NaGe3P3 (No. 26) / r2SCAN + SOC / intrinsic thermopower at 900 K with a scattering rate proportional to the density of states -738 μV/K
GeS (P21/m) / r2SCAN + SOC (remark: The undoped crystal's own electrons and holes change the coefficient by 10 μV/K or more up to 10¹⁹ per cm³ at 600 K and up to 10¹⁹ at 900 K, and the second set's often at heavier doping and lower temperature too. Those values hang on the gap, and on giving electrons and holes the same relaxation time. r2SCAN usually makes a gap too narrow. HSE06 gives these bands a gap of 0.47 eV) / intrinsic thermopower at 300 K with a scattering rate proportional to the density of states -122 μV/K / intrinsic thermopower at 600 K with a scattering rate proportional to the density of states -99 μV/K / intrinsic thermopower at 900 K with a scattering rate proportional to the density of states -98 μV/K
Rb6AlSb3 (No. 11) / r2SCAN + SOC (remark: The undoped crystal's own electrons and holes change the coefficient by 10 μV/K or more up to 10¹⁸ per cm³ at 600 K and up to 10¹⁹ at 900 K, and the second set's often at heavier doping and lower temperature too. Those values, of which some even have their sign reversed, hang on the gap, and on giving electrons and holes the same relaxation time. r2SCAN usually makes a gap too narrow. HSE06 gives these bands a gap of 0.89 eV) / intrinsic thermopower at 600 K with a scattering rate proportional to the density of states -629 μV/K / intrinsic thermopower at 900 K with a scattering rate proportional to the density of states -419 μV/K
Rb2SiAs2 (No. 72) / r2SCAN + SOC / intrinsic thermopower at 900 K with a scattering rate proportional to the density of states 121 μV/K